Relaxed structures from a DFT study of a neutral P atom on As's site in clean InAs(001)-β2(2×4)

They can include metastable forms and reference structures, such as a clean host or a free molecule. Learned potentials proposed many of the starting structures, and made any amorphous part.

A slab (As87H24In76P), relaxed in r2SCAN+rVV10 with the first 56 atoms held:
188
Lattice="17.2042 0 0 0 17.2042 0 0 0 27.5" pbc="T T F"
H 0.987 0 6
H 3.314 0 6
H 7.615 0 6
H 9.589 0 6
H 11.916 0 6
H 16.217 0 6
H 3.314 4.301 6
H 5.288 4.301 6
H 7.615 4.301 6
H 11.916 4.301 6
H 13.89 4.301 6
H 16.217 4.301 6
H 0.987 8.602 6
H 3.314 8.602 6
H 7.615 8.602 6
H 9.589 8.602 6
H 11.916 8.602 6
H 16.217 8.602 6
H 3.314 12.903 6
H 5.288 12.903 6
H 7.615 12.903 6
H 11.916 12.903 6
H 13.89 12.903 6
H 16.217 12.903 6
As 2.15 0 6.994
As 6.452 0 6.994
As 10.753 0 6.994
As 15.054 0 6.994
As 2.15 4.301 6.994
As 6.452 4.301 6.994
As 10.753 4.301 6.994
As 15.054 4.301 6.994
As 2.15 8.602 6.994
As 6.452 8.602 6.994
As 10.753 8.602 6.994
As 15.054 8.602 6.994
As 2.15 12.903 6.994
As 6.452 12.903 6.994
As 10.753 12.903 6.994
As 15.054 12.903 6.994
In 2.15 2.15 8.514
In 6.452 2.15 8.514
In 10.753 2.15 8.514
In 15.054 2.15 8.514
In 2.15 6.452 8.514
In 6.452 6.452 8.514
In 10.753 6.452 8.514
In 15.054 6.452 8.514
In 2.15 10.753 8.514
In 6.452 10.753 8.514
In 10.753 10.753 8.514
In 15.054 10.753 8.514
In 2.15 15.054 8.514
In 6.452 15.054 8.514
In 10.753 15.054 8.514
In 15.054 15.054 8.514
As 4.317 2.102 10.049
As 12.927 2.097 10.043
As 0.022 2.17 10.044
As 8.631 2.176 10.05
As 0.023 6.427 10.029
As 8.622 6.419 10.025
As 4.324 6.503 10.025
As 12.924 6.509 10.027
As 4.318 10.705 10.05
As 12.927 10.699 10.043
As 0.022 10.772 10.044
As 8.631 10.779 10.05
As 0.023 15.03 10.03
As 8.622 15.02 10.024
As 4.324 15.105 10.025
As 12.925 15.111 10.027
In 4.35 4.318 11.496
In 12.971 4.31 11.481
In 8.677 8.583 11.538
In 4.352 12.92 11.497
In 12.974 12.912 11.481
In 8.676 17.184 11.537
In 0.119 4.306 11.57
In 8.741 4.315 11.584
In 0.056 8.591 11.554
In 4.418 8.587 11.624
In 13.038 8.596 11.633
In 0.122 12.908 11.569
In 8.74 12.916 11.584
In 0.055 17.195 11.555
In 4.416 17.189 11.625
In 13.037 17.197 11.632
As 6.521 4.296 13
As 15.124 4.331 13.007
As 6.523 12.898 13.003
As 15.127 12.933 13.007
As 2.247 4.349 13.08
As 10.889 4.346 13.076
As 2.221 8.557 13.096
As 6.569 8.597 13.126
As 10.83 8.555 13.091
As 10.89 12.948 13.075
As 2.249 12.952 13.08
As 2.219 17.158 13.098
As 6.568 17.199 13.126
As 10.828 17.152 13.089
As 15.168 8.569 13.162
As 15.167 17.181 13.163
In 2.273 2.168 14.522
In 10.802 2.161 14.512
In 2.282 10.771 14.522
In 10.802 10.767 14.517
In 6.534 2.194 14.578
In 15.134 2.219 14.564
In 6.536 6.397 14.575
In 6.539 10.795 14.581
In 15.143 10.814 14.556
In 6.538 15 14.577
In 2.148 6.433 14.7
In 10.934 6.433 14.695
In 15.136 6.378 14.665
In 2.151 15.034 14.705
In 10.93 15.031 14.697
In 15.145 14.987 14.658
As 0.134 2.225 16.003
As 12.931 2.211 16.002
As 0.141 10.824 15.997
As 12.941 10.805 15.995
As 4.387 2.216 16.085
As 8.689 2.228 16.076
As 4.384 6.374 16.098
As 8.698 6.361 16.09
As 4.393 10.823 16.09
As 8.691 10.835 16.083
As 4.387 14.972 16.103
As 8.696 14.959 16.095
As 0.009 6.414 16.302
As 13.063 6.405 16.306
As 0.011 15.019 16.304
As 13.07 15.014 16.296
In 8.728 8.6 17.444
In 8.725 17.201 17.444
In 4.356 8.601 17.47
In 4.353 17.201 17.47
In 13.291 0.146 17.571
In 16.998 0.159 17.58
In 13.294 8.746 17.572
In 17.005 8.758 17.574
In 4.448 4.292 17.735
In 8.652 4.291 17.736
In 13.102 4.149 17.791
In 17.08 4.164 17.772
In 13.183 12.754 17.756
In 17.107 12.763 17.767
In 4.461 12.895 17.75
In 8.638 12.894 17.754
As 2.114 0.009 18.918
As 6.547 0 18.872
As 10.966 0.024 18.888
As 2.117 8.61 18.917
As 6.55 8.6 18.871
As 10.97 8.592 18.888
P 10.803 4.28 19.224
As 15.135 0.884 19.32
As 2.236 4.282 19.271
As 15.147 9.479 19.317
As 2.245 12.885 19.276
As 10.852 12.884 19.28
As 15.107 3.38 19.383
As 6.549 4.285 19.4
As 15.142 11.975 19.381
As 6.552 12.888 19.432
In 10.21 6.542 20.315
In 2.907 1.99 20.416
In 10.196 2.044 20.351
In 2.897 6.597 20.383
In 2.911 10.589 20.418
In 10.2 10.568 20.41
In 2.898 15.204 20.386
In 10.207 15.221 20.376
In 6.55 1.886 20.703
In 6.55 6.693 20.683
In 6.563 10.469 20.72
In 6.561 15.314 20.702
As 4.477 1.228 22.322
As 8.657 1.274 22.285
As 4.471 7.335 22.3
As 8.666 7.286 22.26
As 4.477 9.818 22.323
As 8.65 9.77 22.316
As 4.469 15.951 22.301
As 8.654 15.994 22.295

A slab (As87H24In76P), relaxed in r2SCAN+rVV10 with the first 56 atoms held:
188
Lattice="17.2042 0 0 0 17.2042 0 0 0 27.5" pbc="T T F"
H 0.987 0 6
H 3.314 0 6
H 7.615 0 6
H 9.589 0 6
H 11.916 0 6
H 16.217 0 6
H 3.314 4.301 6
H 5.288 4.301 6
H 7.615 4.301 6
H 11.916 4.301 6
H 13.89 4.301 6
H 16.217 4.301 6
H 0.987 8.602 6
H 3.314 8.602 6
H 7.615 8.602 6
H 9.589 8.602 6
H 11.916 8.602 6
H 16.217 8.602 6
H 3.314 12.903 6
H 5.288 12.903 6
H 7.615 12.903 6
H 11.916 12.903 6
H 13.89 12.903 6
H 16.217 12.903 6
As 2.15 0 6.994
As 6.452 0 6.994
As 10.753 0 6.994
As 15.054 0 6.994
As 2.15 4.301 6.994
As 6.452 4.301 6.994
As 10.753 4.301 6.994
As 15.054 4.301 6.994
As 2.15 8.602 6.994
As 6.452 8.602 6.994
As 10.753 8.602 6.994
As 15.054 8.602 6.994
As 2.15 12.903 6.994
As 6.452 12.903 6.994
As 10.753 12.903 6.994
As 15.054 12.903 6.994
In 2.15 2.15 8.514
In 6.452 2.15 8.514
In 10.753 2.15 8.514
In 15.054 2.15 8.514
In 2.15 6.452 8.514
In 6.452 6.452 8.514
In 10.753 6.452 8.514
In 15.054 6.452 8.514
In 2.15 10.753 8.514
In 6.452 10.753 8.514
In 10.753 10.753 8.514
In 15.054 10.753 8.514
In 2.15 15.054 8.514
In 6.452 15.054 8.514
In 10.753 15.054 8.514
In 15.054 15.054 8.514
As 12.927 2.096 10.044
As 0.022 2.171 10.044
As 0.023 6.425 10.029
As 8.622 6.418 10.025
As 4.325 6.502 10.024
As 12.924 6.508 10.028
As 4.318 10.705 10.049
As 12.926 10.699 10.043
As 0.022 10.773 10.043
As 0.023 15.029 10.029
As 8.622 15.022 10.025
As 4.325 15.106 10.024
As 12.924 15.112 10.028
As 4.317 2.103 10.05
As 8.632 2.178 10.052
As 8.632 10.779 10.051
In 4.352 4.318 11.498
In 12.971 4.31 11.482
In 0.059 8.591 11.549
In 8.676 8.582 11.537
In 4.353 12.921 11.495
In 12.971 12.913 11.48
In 8.679 17.185 11.54
In 0.121 4.305 11.571
In 8.741 4.315 11.587
In 4.419 8.586 11.622
In 13.035 8.595 11.632
In 0.121 12.908 11.569
In 8.74 12.918 11.584
In 0.058 17.194 11.552
In 4.416 17.189 11.624
In 13.036 17.197 11.635
As 6.523 4.299 13.005
As 15.124 4.329 13.008
As 6.522 12.898 13.004
As 15.124 12.935 13.005
As 10.889 4.348 13.082
As 2.248 4.35 13.082
As 2.222 8.553 13.092
As 6.568 8.599 13.125
As 10.827 8.551 13.092
As 2.25 12.954 13.078
As 10.887 12.951 13.077
As 2.22 17.155 13.097
As 6.568 17.2 13.125
As 10.829 17.153 13.097
As 15.17 8.571 13.155
As 15.17 17.174 13.16
In 2.278 2.166 14.52
In 10.799 2.164 14.52
In 2.287 10.768 14.512
In 10.79 10.767 14.511
In 15.139 10.814 14.548
In 6.537 2.194 14.581
In 15.139 2.211 14.558
In 6.539 6.403 14.579
In 6.537 10.794 14.583
In 6.538 15.002 14.576
In 2.146 6.434 14.704
In 10.933 6.433 14.704
In 15.141 6.383 14.658
In 2.146 15.033 14.706
In 10.933 15.031 14.705
In 15.141 14.985 14.661
As 0.138 2.221 15.997
As 12.939 2.199 16
As 0.143 10.826 15.979
As 12.933 10.804 15.981
As 4.389 2.22 16.088
As 8.688 2.231 16.086
As 4.384 6.376 16.101
As 8.695 6.365 16.1
As 4.389 10.822 16.089
As 8.688 10.834 16.088
As 4.385 14.976 16.1
As 8.694 14.965 16.098
As 0.007 6.416 16.303
As 13.072 6.419 16.304
As 0.007 15.008 16.307
As 13.072 15.011 16.308
In 4.357 -0.001 17.47
In 8.724 -0.001 17.454
In 4.349 8.603 17.474
In 8.732 8.603 17.458
In 13.29 0.145 17.586
In 16.999 0.153 17.571
In 13.301 8.761 17.573
In 16.988 8.769 17.558
In 4.452 4.295 17.74
In 4.45 12.898 17.742
In 13.179 4.153 17.757
In 17.107 4.16 17.768
In 8.633 4.295 17.75
In 13.187 12.737 17.755
In 17.1 12.744 17.766
In 8.634 12.898 17.751
As 2.113 0.011 18.911
As 6.545 0.001 18.882
As 10.962 0.01 18.906
As 2.098 8.618 18.912
As 6.545 8.604 18.879
As 10.977 8.617 18.907
P 15.148 9.479 19.189
As 15.149 0.88 19.322
As 2.24 4.286 19.271
As 10.847 4.285 19.274
As 2.236 12.888 19.272
As 10.851 12.887 19.274
As 15.14 3.373 19.384
As 6.54 4.288 19.421
As 15.14 11.845 19.361
As 6.539 12.89 19.422
In 2.901 1.99 20.413
In 10.182 1.988 20.413
In 2.879 6.607 20.38
In 10.204 6.607 20.381
In 2.898 10.592 20.414
In 10.185 10.592 20.414
In 2.886 15.205 20.382
In 10.196 15.205 20.382
In 6.544 1.883 20.72
In 6.544 6.702 20.698
In 6.543 10.484 20.719
In 6.543 15.303 20.701
As 4.461 1.225 22.325
As 8.625 1.222 22.327
As 4.452 7.342 22.298
As 8.633 7.344 22.3
As 4.46 9.823 22.323
As 8.625 9.825 22.325
As 4.453 15.948 22.302
As 8.631 15.945 22.305

A slab (As87H24In76P), relaxed in r2SCAN+rVV10 with the first 56 atoms held:
188
Lattice="17.2042 0 0 0 17.2042 0 0 0 27.5" pbc="T T F"
H 0.987 0 6
H 3.314 0 6
H 7.615 0 6
H 9.589 0 6
H 11.916 0 6
H 16.217 0 6
H 3.314 4.301 6
H 5.288 4.301 6
H 7.615 4.301 6
H 11.916 4.301 6
H 13.89 4.301 6
H 16.217 4.301 6
H 0.987 8.602 6
H 3.314 8.602 6
H 7.615 8.602 6
H 9.589 8.602 6
H 11.916 8.602 6
H 16.217 8.602 6
H 3.314 12.903 6
H 5.288 12.903 6
H 7.615 12.903 6
H 11.916 12.903 6
H 13.89 12.903 6
H 16.217 12.903 6
As 2.15 0 6.994
As 6.452 0 6.994
As 10.753 0 6.994
As 15.054 0 6.994
As 2.15 4.301 6.994
As 6.452 4.301 6.994
As 10.753 4.301 6.994
As 15.054 4.301 6.994
As 2.15 8.602 6.994
As 6.452 8.602 6.994
As 10.753 8.602 6.994
As 15.054 8.602 6.994
As 2.15 12.903 6.994
As 6.452 12.903 6.994
As 10.753 12.903 6.994
As 15.054 12.903 6.994
In 2.15 2.15 8.514
In 6.452 2.15 8.514
In 10.753 2.15 8.514
In 15.054 2.15 8.514
In 2.15 6.452 8.514
In 6.452 6.452 8.514
In 10.753 6.452 8.514
In 15.054 6.452 8.514
In 2.15 10.753 8.514
In 6.452 10.753 8.514
In 10.753 10.753 8.514
In 15.054 10.753 8.514
In 2.15 15.054 8.514
In 6.452 15.054 8.514
In 10.753 15.054 8.514
In 15.054 15.054 8.514
As 4.318 2.102 10.049
As 12.926 2.097 10.043
As 0.022 2.171 10.043
As 0.023 6.427 10.029
As 8.622 6.419 10.025
As 4.325 6.503 10.024
As 12.924 6.51 10.028
As 12.927 10.7 10.044
As 0.022 10.774 10.044
As 0.023 15.027 10.029
As 8.622 15.019 10.025
As 4.325 15.103 10.024
As 12.924 15.11 10.028
As 8.632 2.177 10.051
As 4.317 10.704 10.05
As 8.632 10.779 10.052
In 4.353 4.318 11.495
In 12.971 4.311 11.48
In 8.678 8.583 11.54
In 4.351 12.92 11.498
In 12.971 12.913 11.483
In 0.058 17.193 11.549
In 8.677 17.184 11.537
In 0.121 4.306 11.57
In 8.74 4.315 11.584
In 0.059 8.593 11.551
In 4.417 8.586 11.624
In 13.035 8.596 11.633
In 0.12 12.908 11.572
In 8.742 12.917 11.587
In 4.418 17.187 11.622
In 13.035 17.197 11.632
As 6.523 4.295 13.003
As 15.124 4.334 13.005
As 6.523 12.898 13.004
As 15.124 12.935 13.01
As 10.888 4.348 13.078
As 2.25 4.351 13.078
As 2.22 8.553 13.097
As 6.568 8.596 13.126
As 10.829 8.552 13.097
As 2.248 12.953 13.083
As 10.89 12.951 13.083
As 2.221 17.154 13.092
As 6.568 17.199 13.125
As 10.828 17.153 13.093
As 15.17 8.577 13.157
As 15.17 17.174 13.155
In 2.286 2.165 14.513
In 10.791 2.164 14.512
In 15.139 2.213 14.548
In 2.278 10.768 14.52
In 10.799 10.767 14.52
In 6.537 2.191 14.582
In 6.538 6.397 14.577
In 6.537 10.793 14.581
In 15.139 10.816 14.557
In 6.538 15.001 14.576
In 2.146 6.431 14.704
In 10.933 6.429 14.704
In 15.141 6.388 14.656
In 2.146 15.037 14.706
In 10.933 15.035 14.706
In 15.141 14.989 14.662
As 0.142 2.222 15.98
As 12.935 2.2 15.983
As 0.138 10.826 15.997
As 12.939 10.804 15.999
As 4.389 2.216 16.089
As 8.688 2.227 16.087
As 4.384 6.371 16.1
As 8.695 6.36 16.098
As 4.389 10.819 16.088
As 8.688 10.831 16.086
As 4.385 14.974 16.1
As 8.694 14.963 16.098
As 0.006 6.413 16.302
As 13.073 6.416 16.303
As 0.007 15.024 16.307
As 13.072 15.027 16.308
In 4.356 8.598 17.47
In 8.725 8.598 17.455
In 4.353 17.199 17.473
In 8.728 17.2 17.457
In 13.301 0.165 17.586
In 16.988 0.173 17.571
In 13.29 8.751 17.587
In 16.998 8.76 17.572
In 13.197 4.144 17.742
In 4.445 4.291 17.741
In 4.453 12.894 17.741
In 17.088 4.15 17.753
In 8.639 4.291 17.751
In 13.178 12.758 17.756
In 17.108 12.765 17.767
In 8.631 12.894 17.751
As 2.105 0.007 18.91
As 6.545 0 18.881
As 10.97 0.007 18.906
As 2.112 8.61 18.91
As 6.545 8.6 18.881
As 10.963 8.609 18.906
P 15.14 3.383 19.249
As 15.149 1.012 19.309
As 2.225 4.279 19.267
As 10.863 4.279 19.27
As 15.149 9.487 19.324
As 2.241 12.884 19.273
As 10.846 12.884 19.275
As 6.54 4.285 19.417
As 15.14 11.981 19.382
As 6.539 12.887 19.424
In 2.895 1.986 20.411
In 10.188 1.985 20.411
In 2.88 6.595 20.379
In 10.204 6.596 20.38
In 2.902 10.587 20.413
In 10.182 10.586 20.413
In 2.886 15.204 20.382
In 10.197 15.204 20.382
In 6.544 1.882 20.718
In 6.544 6.696 20.698
In 6.543 10.48 20.721
In 6.543 15.302 20.7
As 4.46 1.226 22.322
As 8.626 1.223 22.324
As 4.452 7.334 22.298
As 8.634 7.336 22.3
As 4.46 9.815 22.324
As 8.625 9.817 22.326
As 4.453 15.949 22.301
As 8.632 15.946 22.303

A slab (As87H24In76P), relaxed in r2SCAN+rVV10 with the first 56 atoms held:
188
Lattice="17.2042 0 0 0 17.2042 0 0 0 27.5" pbc="T T F"
H 0.987 0 6
H 3.314 0 6
H 7.615 0 6
H 9.589 0 6
H 11.916 0 6
H 16.217 0 6
H 3.314 4.301 6
H 5.288 4.301 6
H 7.615 4.301 6
H 11.916 4.301 6
H 13.89 4.301 6
H 16.217 4.301 6
H 0.987 8.602 6
H 3.314 8.602 6
H 7.615 8.602 6
H 9.589 8.602 6
H 11.916 8.602 6
H 16.217 8.602 6
H 3.314 12.903 6
H 5.288 12.903 6
H 7.615 12.903 6
H 11.916 12.903 6
H 13.89 12.903 6
H 16.217 12.903 6
As 2.15 0 6.994
As 6.452 0 6.994
As 10.753 0 6.994
As 15.054 0 6.994
As 2.15 4.301 6.994
As 6.452 4.301 6.994
As 10.753 4.301 6.994
As 15.054 4.301 6.994
As 2.15 8.602 6.994
As 6.452 8.602 6.994
As 10.753 8.602 6.994
As 15.054 8.602 6.994
As 2.15 12.903 6.994
As 6.452 12.903 6.994
As 10.753 12.903 6.994
As 15.054 12.903 6.994
In 2.15 2.15 8.514
In 6.452 2.15 8.514
In 10.753 2.15 8.514
In 15.054 2.15 8.514
In 2.15 6.452 8.514
In 6.452 6.452 8.514
In 10.753 6.452 8.514
In 15.054 6.452 8.514
In 2.15 10.753 8.514
In 6.452 10.753 8.514
In 10.753 10.753 8.514
In 15.054 10.753 8.514
In 2.15 15.054 8.514
In 6.452 15.054 8.514
In 10.753 15.054 8.514
In 15.054 15.054 8.514
As 12.925 2.103 10.046
As 0.022 2.171 10.043
As 8.631 2.176 10.049
As 0.023 6.427 10.028
As 8.622 6.419 10.024
As 4.325 6.503 10.024
As 12.924 6.509 10.028
As 12.925 10.695 10.045
As 0.022 10.773 10.043
As 8.631 10.779 10.049
As 0.023 15.028 10.028
As 8.622 15.02 10.024
As 4.324 15.104 10.023
As 12.924 15.111 10.027
As 4.319 2.109 10.052
As 4.319 10.7 10.052
In 4.359 4.324 11.504
In 12.967 4.316 11.488
In 8.677 8.584 11.538
In 4.351 12.918 11.494
In 12.972 12.91 11.479
In 0.058 17.194 11.549
In 8.677 17.185 11.536
In 0.12 4.307 11.569
In 8.74 4.314 11.583
In 0.058 8.592 11.55
In 4.423 8.581 11.629
In 13.03 8.591 11.639
In 0.12 12.908 11.569
In 8.74 12.916 11.583
In 4.417 17.19 11.62
In 13.036 17.199 11.629
As 6.531 4.309 13.013
As 15.124 4.331 13.006
As 6.522 12.899 12.999
As 15.124 12.933 13.006
As 2.249 4.348 13.078
As 10.88 4.356 13.086
As 10.821 8.545 13.102
As 2.221 8.556 13.093
As 6.575 8.589 13.133
As 10.888 12.948 13.075
As 2.249 12.951 13.077
As 2.221 17.157 13.092
As 6.567 17.199 13.121
As 10.829 17.154 13.089
As 15.169 8.574 13.155
As 15.17 17.175 13.154
In 2.279 2.165 14.517
In 10.797 2.164 14.51
In 2.279 10.769 14.519
In 10.795 10.766 14.514
In 6.537 2.193 14.572
In 15.139 2.211 14.553
In 6.592 6.401 14.607
In 6.539 10.795 14.574
In 15.139 10.814 14.554
In 6.538 15.002 14.572
In 2.158 6.433 14.697
In 10.876 6.43 14.726
In 15.132 6.385 14.655
In 2.15 15.034 14.697
In 10.93 15.032 14.695
In 15.142 14.987 14.655
As 0.138 2.22 15.992
As 12.937 2.2 15.99
As 0.138 10.822 15.994
As 12.937 10.8 15.992
As 4.391 2.221 16.081
As 8.686 2.242 16.074
As 4.402 6.375 16.089
P 8.694 6.369 16.088
As 4.392 10.821 16.084
As 8.686 10.813 16.081
As 4.385 14.976 16.094
As 8.694 14.964 16.091
As 0.009 6.413 16.292
As 13.051 6.416 16.289
As 0.011 15.016 16.297
As 13.07 15.018 16.295
In 8.726 0.006 17.442
In 8.717 8.551 17.411
In 4.354 0 17.462
In 4.354 8.599 17.464
In 13.289 0.148 17.577
In 17.001 0.156 17.57
In 13.284 8.745 17.578
In 16.999 8.754 17.567
In 13.178 4.156 17.745
In 4.451 4.298 17.733
In 8.633 4.345 17.692
In 13.182 12.753 17.747
In 4.452 12.896 17.737
In 8.634 12.888 17.739
In 17.103 4.161 17.759
In 17.103 12.761 17.763
As 2.114 0.011 18.908
As 6.546 -0.002 18.865
As 10.961 0.01 18.894
As 2.113 8.612 18.907
As 6.552 8.593 18.86
As 10.946 8.602 18.875
As 10.834 4.296 19.238
As 15.146 0.884 19.315
As 2.24 4.287 19.263
As 15.144 9.479 19.314
As 2.241 12.89 19.268
As 10.848 12.885 19.263
As 15.136 3.379 19.373
As 6.555 4.298 19.391
As 15.138 11.975 19.376
As 6.544 12.891 19.413
In 2.903 1.993 20.406
In 10.176 1.998 20.385
In 2.891 6.603 20.376
In 10.192 6.603 20.37
In 2.905 10.592 20.407
In 10.178 10.583 20.389
In 2.893 15.207 20.38
In 10.195 15.205 20.372
In 6.553 1.888 20.692
In 6.547 6.701 20.687
In 6.557 10.477 20.697
In 6.55 15.309 20.692
As 4.475 1.233 22.309
As 8.631 1.23 22.307
As 4.462 7.343 22.293
As 8.634 7.344 22.295
As 4.476 9.825 22.308
As 8.634 9.825 22.315
As 4.464 15.955 22.296
As 8.638 15.952 22.298

A slab (As87H24In76P), relaxed in r2SCAN+rVV10 with the first 56 atoms held:
188
Lattice="17.2042 0 0 0 17.2042 0 0 0 27.5" pbc="T T F"
H 0.987 0 6
H 3.314 0 6
H 7.615 0 6
H 9.589 0 6
H 11.916 0 6
H 16.217 0 6
H 3.314 4.301 6
H 5.288 4.301 6
H 7.615 4.301 6
H 11.916 4.301 6
H 13.89 4.301 6
H 16.217 4.301 6
H 0.987 8.602 6
H 3.314 8.602 6
H 7.615 8.602 6
H 9.589 8.602 6
H 11.916 8.602 6
H 16.217 8.602 6
H 3.314 12.903 6
H 5.288 12.903 6
H 7.615 12.903 6
H 11.916 12.903 6
H 13.89 12.903 6
H 16.217 12.903 6
As 2.15 0 6.994
As 6.452 0 6.994
As 10.753 0 6.994
As 15.054 0 6.994
As 2.15 4.301 6.994
As 6.452 4.301 6.994
As 10.753 4.301 6.994
As 15.054 4.301 6.994
As 2.15 8.602 6.994
As 6.452 8.602 6.994
As 10.753 8.602 6.994
As 15.054 8.602 6.994
As 2.15 12.903 6.994
As 6.452 12.903 6.994
As 10.753 12.903 6.994
As 15.054 12.903 6.994
In 2.15 2.15 8.514
In 6.452 2.15 8.514
In 10.753 2.15 8.514
In 15.054 2.15 8.514
In 2.15 6.452 8.514
In 6.452 6.452 8.514
In 10.753 6.452 8.514
In 15.054 6.452 8.514
In 2.15 10.753 8.514
In 6.452 10.753 8.514
In 10.753 10.753 8.514
In 15.054 10.753 8.514
In 2.15 15.054 8.514
In 6.452 15.054 8.514
In 10.753 15.054 8.514
In 15.054 15.054 8.514
As 4.317 2.103 10.048
As 12.927 2.098 10.042
As 0.022 2.171 10.042
As 8.632 2.178 10.049
As 0.023 6.426 10.028
As 8.622 6.42 10.024
As 4.326 6.507 10.026
As 12.923 6.514 10.031
As 4.318 10.704 10.049
As 12.926 10.699 10.043
As 0.022 10.773 10.043
As 8.632 10.779 10.05
As 0.023 15.028 10.028
As 8.622 15.021 10.024
As 4.326 15.098 10.027
As 12.923 15.105 10.031
In 4.351 4.319 11.493
In 12.972 4.312 11.479
In 8.678 8.583 11.538
In 4.358 12.914 11.503
In 12.965 12.906 11.489
In 0.058 17.194 11.549
In 8.678 17.186 11.535
In 0.12 4.306 11.569
In 8.741 4.316 11.583
In 0.058 8.592 11.55
In 4.422 8.592 11.628
In 13.028 8.601 11.64
In 0.121 12.907 11.569
In 8.742 12.918 11.583
In 4.417 17.187 11.619
In 13.037 17.196 11.63
As 6.522 4.297 12.999
As 15.124 4.331 13.006
As 6.531 12.888 13.011
As 15.124 12.933 13.006
As 2.249 4.349 13.077
As 10.889 4.348 13.076
As 2.221 8.554 13.093
As 6.575 8.605 13.132
As 10.821 8.565 13.105
As 10.881 12.937 13.089
As 2.249 12.951 13.078
As 2.221 17.157 13.091
As 6.567 17.201 13.12
As 10.829 17.157 13.089
As 15.169 8.573 13.156
As 15.17 17.176 13.155
In 2.279 2.166 14.515
In 10.801 2.165 14.514
In 2.286 10.768 14.516
In 6.538 2.193 14.576
In 15.141 2.213 14.553
In 6.54 6.4 14.569
In 6.586 10.794 14.607
In 10.748 10.768 14.554
In 15.132 10.814 14.552
In 6.539 15.003 14.567
In 2.149 6.432 14.699
In 10.928 6.433 14.696
In 15.14 6.384 14.657
In 2.149 15.035 14.698
In 10.93 15.033 14.692
In 15.141 14.988 14.655
As 0.14 2.221 15.993
As 12.94 2.201 15.993
As 0.139 10.822 15.989
As 12.924 10.801 15.99
As 4.389 2.218 16.082
As 8.69 2.231 16.079
As 4.387 6.373 16.095
As 8.693 6.381 16.093
As 4.406 10.819 16.078
P 8.684 10.825 16.072
As 4.386 14.974 16.092
As 8.694 14.953 16.085
As 0.011 6.413 16.297
As 13.067 6.417 16.296
As 0.011 15.015 16.296
As 13.068 15.017 16.293
In 8.716 8.651 17.409
In 8.726 17.196 17.443
In 4.355 8.601 17.464
In 4.355 17.201 17.461
In 13.292 0.146 17.577
In 17 0.155 17.568
In 13.287 8.753 17.578
In 16.998 8.758 17.566
In 13.179 4.154 17.748
In 4.454 4.293 17.734
In 8.634 4.302 17.738
In 8.632 12.844 17.688
In 13.178 12.752 17.745
In 4.452 12.892 17.73
In 17.109 4.159 17.763
In 17.107 12.76 17.759
As 2.114 0.008 18.906
As 6.547 0.002 18.867
As 10.964 0.009 18.892
As 2.113 8.611 18.906
As 6.552 8.61 18.862
As 10.946 8.623 18.873
As 10.832 12.875 19.236
As 15.148 0.882 19.317
As 2.244 4.281 19.268
As 10.847 4.285 19.264
As 15.146 9.485 19.315
As 2.242 12.883 19.263
As 15.14 3.375 19.378
As 6.544 4.286 19.412
As 15.139 11.979 19.375
As 6.555 12.879 19.389
In 10.19 15.194 20.35
In 2.909 1.984 20.408
In 10.185 1.986 20.402
In 2.894 6.601 20.373
In 10.192 6.611 20.353
In 2.906 10.589 20.405
In 10.181 10.591 20.4
In 2.891 15.2 20.372
In 6.552 1.878 20.71
In 6.559 6.703 20.679
In 6.548 10.485 20.705
In 6.553 15.293 20.673
As 4.472 1.212 22.315
As 8.632 1.209 22.316
As 4.472 7.343 22.283
As 8.643 7.345 22.289
As 4.471 9.824 22.313
As 8.628 9.826 22.316
As 4.468 15.934 22.284
As 8.638 15.932 22.283
